Calculations on CuAu-ordered GaAlN2 with LDA yield a mean atomic volume of 11 Å³ per atom.